compound; space group; method; absorptive part of the interband relative permittivity at 3 eV; absorptive part of the interband relative permittivity at 5 eV
TlCuSn2S4; Cmcm; r²SCAN; 9.5; 10